Simulation summary

Formula	Symmetry	Case	Method	Remark	Result
SiO2/GaN(1-100)	-	Ga atom (bonded to 3 N at 1.97 to 2.07 Å and 1 Ga at 2.65 Å; 1.9 Å from the defect's centre; 4.5 Å into the GaN from the interface) (the higher in binding energy of 2 such) at an N vacancy (charge -1; 3.4 Å into the GaN from the interface) in a stack	HSE06 ΔSCF	atoms' shifts narrowly missed their lab check; one small model of the interface	core-level Ga 2p binding-energy shift (relative to the mean line inside the GaN without the defect) -0.89 eV
Nb on Ta's site in amorphous TaC	-	mean over sites	PBEsol on r2SCAN geometries	not checked against measurements; a learned potential made the glass	substitution energy (against bulk Nb and bulk Ta) -0.05 eV
the reaction TaBr5* → TaBr4* + Br* on Si-terminated TaSi2(10-12) precovered with 6.5 CH3 per nm²	-	1.53 nm² cell	harmonic transition-state theory on RPBE//rev-vdW-DF2	the surface itself rearranges; the saddle has no imaginary mode on a rigid slab; the layer rearranges into a higher form than its reference, and a lower one may exist; getting through the layer probably has a higher barrier; may be too fast, as any rise to the separated fragments isn't counted; the reactant is unbound in this method, so this means little	log10 of the forward rate constant in s⁻¹ (200 °C) -17.5; log10 of the forward rate constant in s⁻¹ (300 °C) -12.6; log10 of the forward rate constant in s⁻¹ (400 °C) -9.2
beta-Ga2O3	-	Al–Ti complex (Al_Ga–Ti_Ga), charge +1, on the Ga site with 6 O at 1.94 to 2.07 Å, atom: O with 1 Ga at 1.88 Å, 1 Ti at 1.89 Å and 1 Al at 1.96 Å, 1.9 Å from the defect	HSE06 ΔSCF on r2SCAN geometries	such values missed their lab check	core-level O 1s binding-energy shift (relative to the same site in the perfect crystal) 0.78 eV; core-level O 1s binding-energy shift (relative to the mean over O's sites in the perfect crystal) 0.55 eV
amorphous mixed oxide of indium, gallium and zinc in the atomic proportions 2:3:1	-	O atom (bonded to 2 In and 1 Ga; 1.71 Å from the defect) at an O vacancy (charge +2; the missing O was bonded to 2 In and 2 Ga; nearest metals Ga at 2.1 Å, In at 2.3 Å, Ga at 2.4 Å, In at 2.7 Å and Ga at 3.3 Å)	r2SCAN meta-GGA	not checked against measurements; a learned potential made the glass; without the cell's charged background, about 0.2 eV higher per unit of positive charge; with the core hole its sign may differ	initial-state O 1s binding-energy shift (relative to its element's mean in the defect-free film) 0.47 eV; initial-state O 1s binding-energy shift (relative to the same atom without the defect) 0.44 eV
clean MgO(100) after replacing O with 2 F at 11.4 nm⁻²	-	recoil ejection of O from the surface, oxygen at a depth of 2.09 Å from the slab's highest atom, attached through 4 O–Mg bonds, recoiling perpendicularly outward, 0 K, 1.41 nm² cell	PBEsol on r2SCAN geometries	not checked against measurements	frozen-atom removal energy (to take neutral O far away with every atom frozen) 9.76 eV
baddeleyite (ZrO2)	-	Ga–Si complex (Ga_Zr–Si_Zr), charge 0, spin 1/2, about C1 symmetry, nucleus: Zr with 7 O at 2.06 to 2.22 Å, 2.22 Å from the atom with the most spin	PBEsol on HSE06 geometries	a lower, rearranged state exists; the isotropic part lacks core polarization	axial ⁹¹Zr hyperfine coupling b (A∥ = a + 2b) 0.47 MHz
a bilayer of ZrSSe (S-Zr-Se from the bottom) on GaSe in AbbA AbC stacking	-	sites lettered from the bottom, anions in capitals, strained to a common lattice	r2SCAN+rVV10	not checked against measurements	energy relative to AbbA BcA stacking 70.39 meV per unit cell; interlayer spacing between the facing atomic planes 3.736 Å; electrostatic potential step (vacuum above minus below) -203.3 mV
gas-phase elimination of N,N'-dimethylacetamidine from Ir(Me-amd)(CO)2 + HCl, forming IrCl(CO)2	-	HMe-amd: N,N'-dimethylacetamidine, Me-amd: N,N'-dimethylacetamidinate	r2SCAN-D4//ωB97X-D3(BJ)	the same calculation in ωB97M-V missed its lab check on transition metals' reaction enthalpies	reaction enthalpy at 298 K 61.6 kJ/mol
bare amorphous Al2O3	-	surface Al atom (bonded to 4 O, and to Cl of the adsorbate; 1.0 Å below the adsorbate-free surface's top heavy atom) beside reacted BCl3 (split into BCl2 (on Al and O) and Cl (on Al)), coverage 0.90 per nm²	r2SCAN+rVV10	one small patch, and a learned potential made the glass; other products may be lower	shortest bond length Al-O 1.81 Å; longest bond length Al-O 1.93 Å; bond length Al-Cl (to the adsorbate) 2.19 Å
amorphous SiO2 slab with an areal density of 4.1 OH per nm²	-	etch step (*O)2Si(OH)2 + HF(g) + HF(g) → (*O)2SiF(OH) + HF(g) + H2O(g) (HF replacing OH, with a second HF as the proton's relay), initial Si site coordination: 4 O at 1.60/1.63/1.64/1.64 Å, A_cell = 1.45 nm²	transition-state theory on ωB97M-V//r2SCAN+rVV10 with a CCSD(T) cluster correction	r2SCAN+rVV10 missed its lab check on barriers; a higher saddle may lie on the way; one patch of a glass that a learned potential made; one site of one small amorphous model; the surface is metastable, as it has a lower form	log10 of the rate constant of crossing the barrier in s⁻¹ (from the adsorbed state, 25 °C) -2.0; log10 of the rate constant of crossing the barrier in s⁻¹ (from the adsorbed state, 250 °C) 4.0; log10 of the rate constant of crossing the barrier in s⁻¹ (from the adsorbed state, 600 °C) 7.1
Al(CH3)3 adsorbed on the Cp-precovered, Al/Sc-terminated Al3Sc(111) surface (3.0 Cp/nm²)	-	surface cell area 2.03 nm²	r2SCAN+rVV10//rev-vdW-DF2	the same calculation in rev-vdW-DF2 missed its lab check on clean surfaces; the surface itself rearranges; may include a further rebuilding of the surface	adsorption energy (negative if bound) -0.61 eV
Ta	P42/mnm, #136	migration of the S interstitial, along the [001] axis of most rapid transport, exposed to H2S and H2 at 1 bar each, treated as a dilute solid solution with no compound precipitation	r2SCAN+rVV10 + harmonic transition-state theory on rescaled r2SCAN geometries and vibrations	not checked against measurements; beyond the dilute limit, so only a formal value	log10 of the permeability in atoms/(m s) (100 °C) 13.0; log10 of the permeability in atoms/(m s) (400 °C) 15.7; log10 of the permeability in atoms/(m s) (800 °C) 17.0
AlN(0001), with OH on three in four of the top Al atoms and H2O on the rest	-	Cl atom (no bond to the surface; accepting 3 H bonds from O) of reacted SiH2Cl2 (split into ClH2Si (on O) and Cl (with no bond to the surface)), coverage 1.00 per nm²	r2SCAN ΔSCF on r2SCAN+rVV10 geometries	not checked against measurements; the slab has an unscreened polarization field; the surface is metastable, as it has a lower form; other products may be lower	core-level Cl 2p3/2 binding-energy shift (relative to Cl bonded to Si in gaseous SiH2Cl2) -4.12 eV; initial-state part of the Cl 2p3/2 shift (relative to Cl bonded to Si in gaseous SiH2Cl2) -2.67 eV; final-state (screening) part of the Cl 2p3/2 shift (relative to Cl bonded to Si in gaseous SiH2Cl2) -1.45 eV
a-MgSiO3	-	reaction Mg-O + NH3 → Mg-NH2 + H-O of one molecule with one Mg-O bond, one representative site: d(Mg–O) = 1.96 Å, attacked Mg neighbors 4 O, leaving O neighbors 1 Si + 3 Mg, ∠Mg–O–X = 90°, 95°, 156° from this bond	r2SCAN on r2SCAN+rVV10 geometries	barely checked against measurements; a learned potential made the glass; other bonds change too; probably about 0.2 eV too low, to judge by coupled cluster on molecules; the search is unsure in glasses with a metal; the attacked bond doesn't fully break	transition-state energy (relative to the free gas and the empty glass) 2.39 eV; activation barrier (from the molecule's lowest state beside the bond) 1.39 eV
Si(100)-(2×1):H,OH (one of each per dimer, OH at the same end of every dimer in a row)	-	band of the bend of OH bonded to Si (mixed with the Si-O stretch of OH bonded to Si; motion of the slab's own bonds; one mode per cell) at the reacting site after the step O-H* + O-MoO2Cl* → (O)2MoO2* + HCl (earlier: MoO2Cl2 binds at O-H and loses Cl as HCl), cell area 1.2 nm²	rev-vdW-DF2	not checked against measurements; the product may have lower forms	infrared intensity (per cell, field normal to the surface) 11 km/mol
gas-phase dissociative electron attachment e⁻ + As(NH2)(OtBu)2 → As(NH2)(OtBu)⁻ + OtBu	-	-	B2GP-PLYP-D3(BJ)//ωB97X-D3(BJ)	not checked against measurements	thermochemical threshold energy at 0 K 2.54 eV
antiparallel BL SnS2 in the AbC AcB → AbC BaC sliding transition	-	under a normal load of 4 GPa, stacking sequence read from the bottom, uppercase = anion	rev-vdW-DF2	not checked against measurements; this method probably binds layers somewhat too strongly	sliding barrier 58.20 meV per unit cell; sliding barrier per area 4.973 meV/Å²
Nb(110) (clean surface)	-	Cl atom (bonded to 3 Nb of the surface) of the adsorbed product of the step MoCl5 → MoCl4* + Cl*, adsorption density 0.81 nm⁻²	RPBE ΔSCF on r2SCAN+rVV10 geometries	its lab check passed, but had no case like this; the product may have lower forms	core-level Cl 2p3/2 binding energy (from the Fermi level, calibrated to one measured line) 199.55 eV
wurtzite-phase Al0.67Sc0.33N (0001) layer between two grounded Ti-terminated TiN (111) contacts	-	8 cation planes thick, ordered alloy with zigzag chains of the rarer cation, rock-salt TiN strained to fit the film, abrupt single-domain model, with 1/3 H added for each outermost cation at its top interface, polarized toward the top interface	PBEsol on r2SCAN+rVV10 geometries	not checked against measurements; the electrode is strained by up to 5.6%; includes any change in the interface's reconstruction	energy change from the stoichiometric interface (relative to H2 at 0 K, uncorrected) -1.08 eV per H added
a-Ru54Mo36N10	-	quenched from the melt	DFT (PBEsol)	a learned potential made the glass	typical distance from N to the nearest N 3.14 Å; typical distance from N to the nearest Mo 2.03 Å; typical distance from N to the nearest Ru 2.04 Å; typical distance from Mo to the nearest Mo 2.70 Å; typical distance from Mo to the nearest Ru 2.52 Å; typical distance from Ru to the nearest Ru 2.56 Å
amorphous mixed oxide of indium, gallium and zinc in the atomic proportions 1:3:2	-	Ga atom (bonded to 4 O; 3.54 Å from the defect) at an O vacancy with one H 2.5 Å away (charge -1; as H on metal; the missing O was bonded to 2 In, 1 Ga and 1 Zn; the metals nearest to the vacant site are In at 1.8 Å, In at 1.9 Å, Ga at 2.3 Å, Zn at 2.5 Å and Zn at 3.7 Å)	HSE06 on r2SCAN geometries	such values missed their lab check; a learned potential made the glass; metals trap two of the electrons, and in HSE06 such forms are almost never as stable as charge +1	quadrupole coupling C_Q of ⁷¹Ga -9.2 MHz
acid hydrolysis of the Zr–N bond by aqueous H3O⁺ in the ZrF3-NHZr(OH)3 cluster model of an oxidized zirconium nitride surface	-	hydrolysis reaction, 3 additional explicit waters, etchant concentration 1 mol/L	PBE0-D3(BJ)/SMD//B3LYP-D4	this method missed its lab check; includes the metal's uptake of water; the metal may hold too few waters; forms with a further bridge, which can be much lower, were left out	Gibbs energy of the reactant complex relative to the separated reactants (25 °C) -159.1 kJ/mol; Gibbs energy of the transition state relative to the separated reactants (Zr-N breaks and H transfer, 25 °C) -98.8 kJ/mol
Si dangling bond back-bonded to three Si atoms near the SiO2/Si(001) interface (model 3)	-	0.8 Å into the Si from interface 2, total charge 0, reaction: Si• + HCl → Si-Cl + H	r2SCAN meta-GGA	one path at one site in one model; the start was held apart, and is no minimum; the released atom ends up bonded, not free; may include a change elsewhere in the stack; not checked against measurements	forward barrier 0.51 eV; reaction energy (final less initial state) -0.60 eV